According to transition-state theory on HSE06-D3(BJ)//r2SCAN+rVV10, the reaction [C2F3O2]* + Ru(EtCp)2 → EtCp* + [C2F3O2]Ru(EtCp) (Ru(EtCp)2 = bis(ethylcyclopentadienyl)ruthenium) at a full inhibitor layer of CF3COOH (bound by CF3COOH + NH2* → C2O2F3* + NH3; 3.4 per nm²) on a-Si₃N₄ surface bearing 4.3 NH₂ groups and 4.3 NH groups per nm² (in-plane cell area 1.16 nm², pressure of the gas 10 Pa) (remark: not checked against measurements; a structure isn't fully relaxed; from a constrained structure, not a true saddle; its edge-sharing tetrahedra may be unusually reactive; one patch of a glass that a learned potential made; other bonds change too; the slab has a lower form; with estimated vibrations) has a log10 of the rate constant of the reaction from the adsorbed state in s⁻¹ (250 °C) of -48.5.